DFT results

B₆P in R3̄m, under biaxial strain of +2.4% in the (0001) plane, other dimensions fixed by WC -> theoretical smallest direct gap 2.363 eV
B19 WIr in Pmma by PET-OMAD-S (machine-learned potential) -> bulk modulus 333 GPa